V<sub>3</sub>C (Cmcm) by r2SCAN+D3(BJ)-ATM -> volume 11 Å³ per atom
CaGeAs<sub>2</sub> (I-42d) by PET-OMat-S+D3(BJ) (machine-learned potential) -> volume 25 Å³ per atom
La4Mg3Ga (R-3m), at 3 GPa by PET-OMAD-S (machine-learned potential) -> volume 27 Å³ per atom
Al<sub>2</sub>BAs<sub>3</sub> (I-4m2), under biaxial strain of +0.75% in the (001) plane by PBEsol -> volume 20 Å³ per atom
AgPdP (F-43m) by HSE12s -> volume 17 Å³ per atom
NaICl<sub>2</sub> (P6<sub>3</sub>/mmc) by r2SCAN+SOC -> volume 32 Å³ per atom
LaYAl<sub>2</sub> (Amm2) by SevenNet-l3i5 (machine-learned potential) -> volume 28 Å³ per atom
TiNb<sub>2</sub>RuN<sub>4</sub> (P-3m1) by r2SCAN+SOC -> volume 10 Å³ per atom